formula  symmetry  case  theory  result  observed
NdHO (neodymium oxyhydride)  No. 189  -  r²SCAN  density 7.34 g/cm³; energy above competing phases -62 meV/atom  -
Zr2TlGe2Te2  No. 139  -  r²SCAN  density 7.69 g/cm³; energy above competing phases 15 meV/atom; cohesive energy 4.44 eV/atom; states at Fermi level 0.34 per eV per atom  -
Pt6Ge  No. 123  no spin  r²SCAN  density 18.55 g/cm³; cohesive energy 5.58 eV/atom; states at Fermi level 0.75 per eV per atom  -
Ti3Fe3SiAs2  No. 189  -  PBE  density 6.64 g/cm³; energy above competing phases 9 meV/atom; cohesive energy 5.30 eV/atom; states at Fermi level 0.47 per eV per atom  -
Pd3Pb  Pm-3m  -  r²SCAN  density 12.95 g/cm³; energy above competing phases -66 meV/atom; cohesive energy 4.10 eV/atom; states at Fermi level 0.17 per eV per atom  density 13.32 g/cm³ (synthetic)
CsMn2P2  No. 139  -  PBE  density 4.70 g/cm³; energy above competing phases 18 meV/atom; cohesive energy 3.59 eV/atom; states at Fermi level 0.62 per eV per atom  -
ZrCoGa5  P4/mmm  -  r²SCAN  density 7.48 g/cm³; energy above competing phases -36 meV/atom; cohesive energy 3.93 eV/atom; states at Fermi level 0.32 per eV per atom  -
half-Heusler TiPtSn  No. 216  -  r²SCAN  density 10.14 g/cm³; energy above competing phases -259 meV/atom; cohesive energy 5.48 eV/atom  -
La5V3N10  P4mm  -  r²SCAN  density 6.54 g/cm³; energy above competing phases 49 meV/atom; cohesive energy 5.97 eV/atom; states at Fermi level 0.12 per eV per atom  -
Ru2SiB2  No. 139  -  r²SCAN  density 7.90 g/cm³; energy above competing phases 405 meV/atom; cohesive energy 5.98 eV/atom; states at Fermi level 0.20 per eV per atom  -
VOBr2 (vanadium oxydibromide)  No. 44  -  r²SCAN+rVV10  density 4.45 g/cm³; energy above competing phases -39 meV/atom; cohesive energy 4.33 eV/atom  -
Cu2NiSiO5  No. 12  -  r²SCAN+U  density 4.82 g/cm³; energy above competing phases 38 meV/atom  -
monoclinic Cr3Te4  -  -  r²SCAN  density 6.31 g/cm³; energy above competing phases -14 meV/atom; cohesive energy 3.25 eV/atom; states at Fermi level 0.32 per eV per atom  -
CrVMoO6  No. 102  -  r²SCAN  density 5.30 g/cm³; energy above competing phases 15 meV/atom; cohesive energy 5.79 eV/atom; states at Fermi level 0.35 per eV per atom  -
PaAu2Ge2  No. 12  -  r²SCAN  density 12.66 g/cm³; energy above competing phases 74 meV/atom; cohesive energy 4.48 eV/atom; states at Fermi level 0.34 per eV per atom  -
Fe2InCrSe6  C2/m  -  r²SCAN  density 4.97 g/cm³; cohesive energy 3.54 eV/atom  -
LuYCl6  No. 9  -  r²SCAN+rVV10  density 3.41 g/cm³; energy above competing phases 11 meV/atom; cohesive energy 4.75 eV/atom  -
VBr2Cl  C2/m  -  r²SCAN+U+rVV10  density 3.87 g/cm³; energy above competing phases 4 meV/atom  -
Ba2SrMoO6  R3  -  r²SCAN  density 5.50 g/cm³; energy above competing phases 99 meV/atom; cohesive energy 5.62 eV/atom  -
Rb3Cu4Se8  P4/m  -  r²SCAN  density 4.24 g/cm³; energy above competing phases 104 meV/atom; states at Fermi level 0.52 per eV per atom  -
Fe3Ti2Nb2O12  No. 12  -  PBE  density 4.95 g/cm³; energy above competing phases 123 meV/atom; cohesive energy 6.21 eV/atom  -
MnAuSb  No. 216  -  r²SCAN  density 9.40 g/cm³; energy above competing phases 35 meV/atom; cohesive energy 3.26 eV/atom; states at Fermi level 0.06 per eV per atom  -
MoNiSi  No. 62  -  r²SCAN  density 8.06 g/cm³; cohesive energy 5.47 eV/atom; states at Fermi level 0.55 per eV per atom  -
MnMoO4  F-43m  -  r²SCAN+U  density 2.16 g/cm³  MnMoO4 (α, C2/m): density 4.05 g/cm³ (297 K, pycnometry)
BaI2·2H2O  No. 15  -  r²SCAN+rVV10  density 4.31 g/cm³; cohesive energy 3.69 eV/atom  density 4.205 g/cm³
Ba(OH)2·H2O  No. 26  -  r²SCAN  density 3.70 g/cm³; energy above competing phases -4 meV/atom; cohesive energy 4.11 eV/atom  Ba(OH)2(H2O) (phase not stated): density 3.743 g/cm³ (298 K)
base-centered orthorhombic (BCO) nitinol  -  -  r²SCAN  density 6.54 g/cm³; energy above competing phases -32 meV/atom; cohesive energy 5.07 eV/atom; states at Fermi level 0.38 per eV per atom  TiNi (phase not stated): density 6.5 g/cm³ (shape-memory alloy)
cubic double perovskite strontium aluminum tantalate  -  -  r²SCAN  density 6.74 g/cm³; energy above competing phases -60 meV/atom; cohesive energy 6.59 eV/atom  -
Li3NiO4  No. 92  -  r²SCAN+U  density 3.71 g/cm³; energy above competing phases 121 meV/atom  -
TiMnFe4Si2  No. 123  -  PBE  density 7.09 g/cm³; energy above competing phases 9 meV/atom; cohesive energy 5.25 eV/atom; states at Fermi level 0.89 per eV per atom  -
SiNH  No. 31  -  r²SCAN  density 2.08 g/cm³; cohesive energy 4.66 eV/atom  -
ScFe2Ga  Fm-3m  no spin  r²SCAN  density 7.19 g/cm³; cohesive energy 3.84 eV/atom; states at Fermi level 2.236 per eV per atom  -